| compound | symmetry | system | theory | remark | total magnetic moment per atom [μB/atom] |
|---|---|---|---|---|---|
| ordered MnSe0.5Te0.5 | Pmmn, #59 | +3% biaxial strain in (001), no Poisson relaxation | GGA-PBEsol | not the ground state | 2.2 |
| CrAlCa2F10 | P-1, #2 | pressurized to 3 GPa | GGA-PBEsol | - | 0.2 |
| cubic perovskite NiSmO3 | - | P4/mmm starting geometry | GGA-PBEsol | - | 0.9 |
| FeRh4 | R-3m, #166 | pressurized to 4 GPa | r²SCAN | - | 0.7 |
| Al5Cu4Mn | P4/mmm, #123 | under biaxial strain of -0.75% in the (100) plane | GGA-PBEsol | - | 0.1 |
| Ge2MnSe4 | C2/m | spins parallel | BEEF-vdW | - | 0.5 |
| USn | P63/mmc | - | r²SCAN | doubtful: it relaxed to a cell whose proportions differ from the given one's by over 8% | 1.4 |
| CrCu2SiSe4 | Pmn21, #31 | under biaxial strain of +2.4% in the (100) plane | GGA-PBEsol | - | 0.5 |
| Ba4TiRuO8 | Cmmm | -0.5% uniaxial strain along [010] | v2-sregTM | - | 0.1 |
| Ni4Pt4Fe5 | I4/m, #87 | pressurized to 2 GPa | GGA-PBEsol | - | 1.3 |
| MnGe2O5 | P-1, #2 | - | HSE | not the ground state | 0.6 |
| MgMnO2 | P21/m | - | mBJ | - | 0.0 |
| CoBaO2 | Cmme, #67 | under biaxial strain of +1.5% in the (010) plane | AM05 | - | 0.0 |
| post-perovskite RhCaO3 | - | - | OFR2 | - | 0.2 |
| CoPd2K2S4 | Fmmm, #69 | ↑↓↑↓ spin stacking of (001) planes | GGA-PBEsol | - | 0.0 |
| Cu3Co4 | I4/mmm, #139 | -3% [100] uniaxial strain | GGA-PBEsol | - | 0.9 |